First-principles data

1. free pair of neutral argon and yttrium atoms, lowest electronic state found, relative to the separate atoms: scalar-relativistic ωB97M-V (remark: not checked against measurements) interaction energy (3.25 Å apart) 0.109 eV, interaction energy (3.5 Å apart) 0.054 eV
2. free pair of neutral zirconium and tantalum atoms, lowest electronic state found, relative to the separate atoms: scalar-relativistic ωB97M-V (remark: not checked against measurements) interaction energy (0.8 Å apart) 590.5 eV, interaction energy (0.9 Å apart) 357.1 eV, interaction energy (1 Å apart) 217.7 eV
3. free pair of neutral magnesium and vanadium atoms, lowest electronic state found, relative to the separate atoms: scalar-relativistic CCSD(T) (remark: not checked against measurements) interaction energy (1.1 Å apart) 42.45 eV, interaction energy (1.2 Å apart) 28.07 eV, interaction energy (1.5 Å apart) 9.524 eV, interaction energy (1.6 Å apart) 6.884 eV, interaction energy (1.8 Å apart) 3.743 eV, interaction energy (2 Å apart) 1.770 eV
4. free pair of neutral iridium and gold atoms, lowest electronic state found, relative to the separate atoms: scalar-relativistic LDA (remark: not checked against measurements) interaction energy (0.45 Å apart) 7948.0 eV, interaction energy (0.5 Å apart) 5517.6 eV, interaction energy (0.6 Å apart) 2836.0 eV, interaction energy (0.7 Å apart) 1572.4 eV, interaction energy (0.8 Å apart) 908.1 eV, interaction energy (0.9 Å apart) 539.7 eV